{"compound": "AlN (wurtzite), Ga content 16.7% of cation sites", "system": "σ = 0, single SQS configuration, Al₄₀Ga₈N₄₈", "method": "PBEsol", "remark": "the same calculation in r2SCAN+rVV10 missed its lab check", "in-plane optical dielectric constant (perpendicular to c)": 4.73, "high-frequency dielectric constant parallel to the c axis": 4.94}
{"compound": "neutral loss of AsH₃ on electron ionization of gaseous WOF₄(AsH₃) (products: WOF₄⁺ + AsH₃ + 2 e⁻)", "method": "ωB97M-V//ωB97X-D3(BJ)", "remark": "not checked against measurements", "minimum energy thermochemically required for the reaction at 0 K [eV]": 13.19}
{"compound": "rutile SnO₂", "system": "substitutional W on the Sn site (WSn), charge-state-specific ground-state geometry", "method": "DD-r²SCAN", "remark": "not checked against measurements", "relaxation volume for q = +1, EF at the VBM [Å3]": -3.6, "Ω_rel for q = +1 with EF at the conduction-band minimum [Å3]": 5.0}
{"compound": "HNEt2 adsorbed on bare Ir(111)", "system": "intact molecule, surface coverage 0.98 nm^-2", "method": "rev-vdW-DF2", "remark": "the same calculation in r2SCAN+rVV10 missed its lab check", "adsorption energy (negative if bound) [eV]": -1.53}
{"compound": "antipolar orthorhombic (Pbca) HfO2 with Ca on 3.12% of the cation sites, compensating vacancies on 1.56% of the O sites and uncompensated vacancies on 1.56% of the O sites", "system": "stress-free, one quasi-random Hf31CaO62 cell", "method": "LDA", "remark": "not checked against measurements", "pseudocubic short-axis length [angstrom]": 4.949, "middle pseudocubic lattice parameter [angstrom]": 5.013, "longest cell edge in the pseudocubic setting [angstrom]": 5.176}
{"compound": "am-HfO₂ with a surface OH concentration of 6.7 per nm²", "system": "C atom (bonded to 3 F and C; C-F 1.33 to 1.35 Å, C-C 1.54 Å) of intact adsorbed hexafluoroacetylacetone (enol), 0.84 nm⁻² coverage", "method": "PBEsol ΔSCF on r²SCAN+rVV10 geometries", "remark": "its lab check passed, but had no case like this; one small patch, and a learned potential made the glass; at best metastable, as a reacted form is lower; a bond of the surface opens", "C 1s binding energy (referenced to the vacuum level of the adsorbate-free surface, calibrated to one measured line) [eV]": 296.88}
{"compound": "gas-phase reaction Cd(NEtMe)2 → Cd(NEtMe) + NEtMe", "method": "ωB97M-V//PBE0-D3(BJ)", "remark": "not checked against measurements; unsure, as CCSD(T) disagrees", "bond dissociation enthalpy, ΔH_298 [kJ mol⁻¹]": 232.0, "reaction Gibbs free energy at 298 K and 1 bar [kJ mol⁻¹]": 172, "reaction Gibbs free energy at 500 K and 1 bar [kJ mol⁻¹]": 130, "reaction Gibbs free energy at 700 K and 1 bar [kJ mol⁻¹]": 87}
{"compound": "gas-phase reaction AlH2(NiPr2) → AlH + HNiPr2", "method": "transition-state theory on PBE0-D3(BJ)", "remark": "not checked against measurements", "log10 of the HPL rate constant k∞ in s⁻¹ at 200 °C": -15.5, "log10 of the HPL rate constant k∞ in s⁻¹ at 300 °C": -10.4, "log10 of the HPL rate constant k∞ in s⁻¹ at 400 °C": -6.9}
{"compound": "Rh", "space_group": "No. 225", "system": "atomic O_ads on the (111) face, O at the A-type step, bound to 2 step-edge Rh, unreconstructed vicinal (557) surface, terrace width 13.1 Å, one O per 8.0 Å of step length", "method": "PBEsol", "remark": "not checked against measurements", "relative energy ΔE with respect to the most favorable terrace site [eV]": -0.19}
{"compound": "Ru(0001), with a quarter layer of O in hcp hollows (2×2)", "system": "C atom (bonded to 2 C and S) of intact adsorbed PhSH, coverage 0.99 per nm²", "method": "r²SCAN on r²SCAN+rVV10 geometries", "remark": "at best metastable, as a reacted form is lower", "ground-state QTAIM charge of C [e]": -0.27, "Bader charge of C with the core hole (hole charge included) [e]": -1.25, "screening electrons gained by the adsorbate with the core hole (Bader count, which overstates charge transfer)": 0.63}
{"compound": "AlN(101̄0) with each surface Al terminated by one F and each surface N by one H", "system": "etch step *AlF + HF(g) → *AlF-F + H (on 1 N) (HF splitting its H-F bond), 0.93 nm² supercell", "method": "r²SCAN+rVV10", "remark": "the saddle covers only a later part of the step", "change in outward dipole moment per cell from the initial surface to the transition state [e Å]": 0.13}
{"compound": "amorphous phase of InGaZnO₄ (3 K/ps quench)", "system": "In atom (bonded to 6 O at 2.08 to 2.32 Å), non-defective cell, melt-quench realization 2", "method": "HSE06 on r²SCAN geometries", "remark": "such values missed their lab check, which had only other elements; a learned potential made the glass", "quadrupole coupling constant C_Q of ¹¹⁵In [MHz]": 193}
{"compound": "zinc blende ZnO with In on 4.17% of the cation sites and compensating vacancies on 2.08% of the cation sites", "system": "stress-free, one quasi-random Zn45In2O48 cell", "method": "r²SCAN+rVV10", "V per cation [Å3]": 23.65}
{"compound": "a-Si₃N₄ surface bearing 4.3 NH₂ groups and 4.3 NH groups per nm²", "system": "reaction N-H* + Ru(EtCp)(dmpd) → N-Ru(EtCp)* + Hdmpd (Ru(EtCp)(dmpd) = (2,4-dimethylpentadienyl)(ethylcyclopentadienyl)ruthenium) at a full inhibitor layer of butanal (bound by butanal → C4H8O*; 0.9 per nm²), 1.16 nm² surface unit cell", "method": "optB88-vdW//r²SCAN+rVV10", "remark": "not checked against measurements; its edge-sharing tetrahedra may be unusually reactive; one patch of a glass that a learned potential made; the slab has a lower form", "reaction energy with the products still adsorbed, referenced to the separated reactants [eV]": -0.69, "net reaction energy with reactants and products at infinite separation [eV]": 0.43}
{"compound": "[Ta(C₂O₄)(OH)₄]⁻ anion in water", "system": "distorted octahedral, singlet, ligand bound by 2 carboxyl O; ligand, in any protonation state: oxalate", "method": "B3LYP-D4/C-PCM with no outer waters", "harmonic frequency of the highest-energy normal mode [cm-1]": 3832}
{"compound": "elementary step SiHCl₂* + * → SiCl₂* + H* on W(110)", "method": "harmonic transition-state theory on rev-vdW-DF2", "remark": "this method missed its lab check on barriers; further bonds break past the saddle", "base-10 logarithm of the forward reaction rate constant in s⁻¹ at 200 °C": 12.7, "base-10 logarithm of the forward reaction rate constant in s⁻¹ at 300 °C": 12.8, "base-10 logarithm of the forward reaction rate constant in s⁻¹ at 400 °C": 13.0, "log10 kb (s⁻¹ per site, unit coverages) at 300 °C": 10.9}